Simulation summary

When KCa₂La₂Fe₂TiSbO₁₂ [P2₁] is calculated with r²SCAN, the mass per unit volume is 5.33 g/cm³, the energy relative to competing phases is 115 meV per atom and the cohesive energy is 5.69 eV per atom.
When HfWO4 [P21/c] is calculated with SCAN, the mass per unit volume is 10.27 g/cm³ and the density of states at the Fermi level is 0.09 per eV per atom.
We ran r²SCAN+D4 on Bi₃Te₂Se [P-3m1] and found that its mass per unit volume is 7.89 g/cm³, its energy relative to competing phases is 1 meV per atom and its density of states at the Fermi level is 0.04 per eV per atom.
When TiOsCl6 [Fdd2] is calculated with r²SCAN+U, the mass per unit volume is 4.26 g/cm³ and the energy relative to competing phases is 78 meV per atom.
When Y7Zr8N16 [R-3m] is calculated with r²SCAN, the mass per unit volume is 6.39 g/cm³, the energy relative to competing phases is 50 meV per atom, the cohesive energy is 6.77 eV per atom and the density of states at the Fermi level is 0.18 per eV per atom.
When Ba6Mg2Bi [P-62m] is calculated with r²SCAN+rVV10, the mass per unit volume is 4.10 g/cm³, the energy relative to competing phases is 55 meV per atom, the cohesive energy is 2.49 eV per atom and the density of states at the Fermi level is 0.68 per eV per atom.
We ran r²SCAN+rVV10 on intermetallic Rb₂NaInBi₂ [Ibam] and found that its mass per unit volume is 5.31 g/cm³, its energy relative to competing phases is -62 meV per atom and its cohesive energy is 2.28 eV per atom.
When ScAgC₆Te₂ [P2₁/m] is calculated with r²SCAN+rVV10, the mass per unit volume is 4.77 g/cm³, the energy relative to competing phases is 61 meV per atom, the cohesive energy is 6.18 eV per atom and the density of states at the Fermi level is 0.01 per eV per atom.
When the tantalum molybdenum selenide TaMoSe [P4/nmm] is calculated with rev-vdW-DF2, the mass per unit volume is 10.74 g/cm³, the energy relative to competing phases is 153 meV per atom and the density of states at the Fermi level is 0.59 per eV per atom.
When Al₃SbBr₆ [P2₁] is calculated with r²SCAN+rVV10, the mass per unit volume is 3.49 g/cm³, the energy relative to competing phases is 60 meV per atom and the cohesive energy is 3.28 eV per atom.
We ran r²SCAN on Zn₉In(CN₂)₁₀ [P1] (no spin) and found that its mass per unit volume is 3.46 g/cm³ and its cohesive energy is 4.81 eV per atom.
When the tantalum gallium selenide Ta₃₂GaSe₇ [P4mm] is calculated with r²SCAN+rVV10, the mass per unit volume is 14.61 g/cm³, the energy relative to competing phases is 33 meV per atom, the cohesive energy is 7.50 eV per atom and the density of states at the Fermi level is 0.66 per eV per atom.
We ran r²SCAN on Ti7N8 [Fmm2] and found that its mass per unit volume is 4.97 g/cm³, its energy relative to competing phases is 51 meV per atom, its cohesive energy is 6.54 eV per atom and its density of states at the Fermi level is 0.32 per eV per atom.
We ran r²SCAN on AlB2-type MnB2 [P6/mmm] and found that its mass per unit volume is 5.37 g/cm³, its energy relative to competing phases is -1 meV per atom, its cohesive energy is 5.52 eV per atom and its density of states at the Fermi level is 0.08 per eV per atom. When it is measured, the density is 5.37 g/cm³ (X-ray density).
When Cu2ZnGe5P8 [C2] is calculated with r²SCAN, the mass per unit volume is 4.31 g/cm³ and the cohesive energy is 3.66 eV per atom.
When Hf6Ta2PbSnB14 [P3m1] is calculated with r²SCAN, the mass per unit volume is 11.48 g/cm³, the energy relative to competing phases is 104 meV per atom, the cohesive energy is 6.96 eV per atom and the density of states at the Fermi level is 0.23 per eV per atom.
When ZrGeSb [P4/nmm] is calculated with r²SCAN, the mass per unit volume is 7.46 g/cm³, the energy relative to competing phases is 2 meV per atom, the cohesive energy is 4.69 eV per atom and the density of states at the Fermi level is 0.32 per eV per atom.
We ran r²SCAN on the nickel palladium silicide NiPdSi [P4/nmm] and found that its mass per unit volume is 7.79 g/cm³, its cohesive energy is 4.96 eV per atom and its density of states at the Fermi level is 0.413 per eV per atom.
We ran r²SCAN on Lu₂CTe [R-3m] and found that its mass per unit volume is 9.81 g/cm³, its energy relative to competing phases is 12 meV per atom, its cohesive energy is 5.66 eV per atom and its density of states at the Fermi level is 0.10 per eV per atom.
When SrRu8O20 [P-421m] is calculated with r²SCAN, the mass per unit volume is 5.67 g/cm³, the energy relative to competing phases is 73 meV per atom and the cohesive energy is 4.95 eV per atom.
When the lithium scandium hafnium oxide Li₃ScHfO₅ [Cm] is calculated with r²SCAN, the mass per unit volume is 5.27 g/cm³, the energy relative to competing phases is 6 meV per atom and the cohesive energy is 6.03 eV per atom.
When the lanthanum scandium oxide LaSc₂O₄ [C2/m] is calculated with r²SCAN, the mass per unit volume is 5.42 g/cm³, the energy relative to competing phases is 85 meV per atom and the density of states at the Fermi level is 0.22 per eV per atom.
We ran r²SCAN on the rubidium scandium zirconium oxide RbSc₁₉Zr₄O₄ [P-6m2] and found that its mass per unit volume is 3.84 g/cm³, its energy relative to competing phases is 55 meV per atom, its cohesive energy is 4.85 eV per atom and its density of states at the Fermi level is 0.66 per eV per atom.
When the barium zinc tin oxide Ba₆ZnSnO₂ [Amm2] is calculated with r²SCAN, the mass per unit volume is 5.18 g/cm³, the energy relative to competing phases is 155 meV per atom, the cohesive energy is 3.52 eV per atom and the density of states at the Fermi level is 0.23 per eV per atom.
We ran r²SCAN+rVV10 on anti-Ruddlesden-Popper Ca₄P₂O and found that its mass per unit volume is 2.64 g/cm³, its energy relative to competing phases is -42 meV per atom and its cohesive energy is 4.62 eV per atom.
When Y₂GeS₄ [Fd-3m] is calculated with r²SCAN+rVV10, the mass per unit volume is 3.55 g/cm³, the energy relative to competing phases is 107 meV per atom and the cohesive energy is 5.28 eV per atom.
We ran r²SCAN+rVV10 on the indium gallium selenide In₁₀Ga₄Se₂₁ [P31c] and found that its mass per unit volume is 5.37 g/cm³, its energy relative to competing phases is 20 meV per atom and its cohesive energy is 3.39 eV per atom.
We ran r²SCAN+U on LiSr₆La₂V₃O₁₆ [P-1] and found that its mass per unit volume is 5.46 g/cm³ and its energy relative to competing phases is 24 meV per atom.
When the magnesium aluminum sulfide MgAl₂S₄ [P4₁22] is calculated with r²SCAN+rVV10, the mass per unit volume is 2.66 g/cm³, the energy relative to competing phases is 27 meV per atom and the cohesive energy is 4.47 eV per atom.
When intermetallic Fe₅Co₃ [Im-3m] is calculated with r²SCAN, the mass per unit volume is 8.30 g/cm³, the energy relative to competing phases is -1 meV per atom, the cohesive energy is 4.87 eV per atom and the density of states at the Fermi level is 0.24 per eV per atom.
When Ni3Pt2 [R-3m] is calculated with r²SCAN, the mass per unit volume is 14.52 g/cm³, the energy relative to competing phases is 117 meV per atom, the cohesive energy is 5.06 eV per atom and the density of states at the Fermi level is 0.61 per eV per atom.
When the platinum rhodium selenide Pt₃Rh₄Se₁₃ [P3] is calculated with r²SCAN+rVV10, the mass per unit volume is 8.43 g/cm³, the cohesive energy is 4.25 eV per atom and the density of states at the Fermi level is 0.393 per eV per atom.